ωB97X-D3(BJ) run on gaseous GeMe(OH)⁺, doublet, cation of: hydroxo(methyl)germanium finished: zero-point energy = 1.338 eV, lowest harmonic wavenumber = 39 cm-1, highest harmonic wavenumber = 3826 cm-1
ωB97X-D3(BJ) run on gaseous SiF4, name: silicon tetrafluoride finished: zero-point energy = 0.343 eV, lowest harmonic wavenumber = 256 cm-1, highest harmonic wavenumber = 1025 cm-1
ωB97X-D3(BJ) run on gaseous SrMe2⁺, doublet, cation of: dimethylstrontium finished: zero-point energy = 1.773 eV
ωB97X-D3(BJ) run on gaseous GaMe2(nBu)⁻, doublet, anion of: butyldimethylgallium (remark: the ion is at best metastable) finished: zero-point energy = 5.204 eV
ωB97X-D3(BJ) run on gaseous SiH(SiH3)2, name: hydridobis(silyl)silicon finished: zero-point energy = 1.585 eV
ωB97X-D3(BJ) run on gaseous TaCl4(OSiH3)⁺, doublet, cation of: tetrachloro(siloxo)tantalum finished: zero-point energy = 0.959 eV
ωB97X-D3(BJ) run on gaseous GaBr3(C2H4), name: tribromo(ethylene)gallium finished: zero-point energy = 1.548 eV
ωB97X-D3(BJ) run on gaseous OsOCl2⁺, doublet, cation of: dichlorooxoosmium finished: zero-point energy = 0.163 eV
ωB97X-D3(BJ) run on gaseous RhOCl⁺, doublet, cation of: chlorooxorhodium (remark: a ground state's spin is unsure) finished: zero-point energy = 0.097 eV
ωB97X-D3(BJ) run on gaseous AlMe(NEtMe)⁻, singlet, anion of: (ethylmethylamido)(methyl)aluminium finished: zero-point energy = 3.933 eV
ωB97X-D3(BJ) run on gaseous Zn(NMe2)⁻, singlet, anion of: (dimethylamido)zinc finished: zero-point energy = 2.143 eV
ωB97X-D3(BJ) run on gaseous nPrSH, name: 1-propanethiol finished: zero-point energy = 2.843 eV
ωB97X-D3(BJ) run on gaseous RuO2F, name: fluorodioxoruthenium finished: zero-point energy = 0.211 eV
ωB97X-D3(BJ) run on gaseous WF2Cl⁻, triplet, anion of: chlorodifluorotungsten finished: zero-point energy = 0.119 eV
ωB97X-D3(BJ) run on gaseous Ru(OH)⁺, quintet, cation of: hydroxoruthenium finished: zero-point energy = 0.308 eV
ωB97X-D3(BJ) run on gaseous Sn(OH)2⁻, doublet, anion of: dihydroxotin finished: zero-point energy = 0.662 eV, highest harmonic wavenumber = 3872 cm-1
ωB97X-D3(BJ) run on gaseous Al(acac)2⁺, singlet, cation of: bis(acetylacetonato)aluminium finished: zero-point energy = 6.270 eV
ωB97X-D3(BJ) run on gaseous GaH2(AsH3)⁻, singlet, anion of: (arsine)dihydridogallium finished: zero-point energy = 0.908 eV, lowest harmonic wavenumber = 22 cm-1, highest harmonic wavenumber = 2245 cm-1
ωB97X-D3(BJ) run on gaseous SiMe3(O2CH), name: (formato)trimethylsilane finished: zero-point energy = 3.704 eV
ωB97X-D3(BJ) run on gaseous SiHBrI, name: bromoiodosilyl radical finished: zero-point energy = 0.277 eV
ωB97X-D3(BJ) run on gaseous ClF3, name: chlorine trifluoride finished: zero-point energy = 0.201 eV
ωB97X-D3(BJ) run on gaseous SeEt2⁺, doublet, cation of: diethylselenium finished: zero-point energy = 3.591 eV
ωB97X-D3(BJ) run on gaseous In(OAc)3⁺, doublet, rearranged, cation of: tris(acetato)indium finished: zero-point energy = 4.170 eV
ωB97X-D3(BJ) run on gaseous V(OMe)3, name: trimethoxovanadium finished: zero-point energy = 3.386 eV